{"compound": "PaAgSbN", "space_group": "P4/nmm", "method": "HSE06", "theoretical band gap including spin-orbit coupling [eV]": 0.00}
{"compound": "Ir2MnGa", "space_group": "P4/mmm", "method": "r2SCAN", "average volume per atom [Å³ per atom]": 14}
{"compound": "Mg4RhAg2", "space_group": "R-3m", "method": "r2SCAN", "L*": 85, "color coordinate a*": 1, "CIELAB b* (+ yellow, − blue)": 3, "chroma C*": 3}
{"compound": "Mg4Pt3Zn", "space_group": "I4/mmm", "method": "r2SCAN", "abs(C_Q) for Zn [MHz]": 11.2, "maximum zinc nuclear quadrupole resonance (NQR) frequency [MHz]": 3.36}
{"compound": "Mg3VH7", "space_group": "P63/mmc", "method": "r2SCAN", "J_s [T]": 0.22, "spin polarization at E_F [%]": -100}
{"compound": "Sr3Pd8In", "space_group": "R3m", "method": "r2SCAN", "interband imaginary permittivity ε″ at 3 eV": 9.9, "interband imaginary permittivity ε″ at 5 eV": 6.5}
{"compound": "Li4TmY3Te8", "space_group": "R-3m", "method": "r2SCAN+rVV10", "electron effective mass [m₀]": 0.45}
{"compound": "Mn5Fe", "space_group": "Cmmm", "method": "r2SCAN", "G-modulus [GPa]": 57.8, "Young's modulus [GPa]": 140, "lateral contraction ratio ν": 0.21, "calculated density [g/cm³]": 6.77, "modulus of hydrostatic compression [GPa]": 81.0, "A^U": 4.5}
{"compound": "Sr3Ge2O7", "space_group": "I4/mmm", "method": "r2SCAN", "electron eff. mass (ab plane) [m₀]": 0.32, "conduction-band effective mass along c [m₀]": 0.70}
{"compound": "Ca2Ru2GeSi", "space_group": "P4mm", "method": "r2SCAN", "ρλ figure of merit along the worst transport axis [×10⁻¹⁶ Ω m²]": 89.8}
{"compound": "K3Hg2PaSe6", "space_group": "C2/m", "method": "r2SCAN+rVV10", "normalized first moment of the occupied Pa 5f projected density of states about the VBM [eV]": -0.87, "Se 4p PDOS per atom integrated over occupied states": 4.8, "normalized first moment of the occupied Se 4p projected density of states about the VBM [eV]": -1.54}
{"compound": "HfZnAl", "space_group": "P63/mmc", "method": "r2SCAN", "ρλ figure of merit along the worst transport axis [×10⁻¹⁶ Ω m²]": 26.8}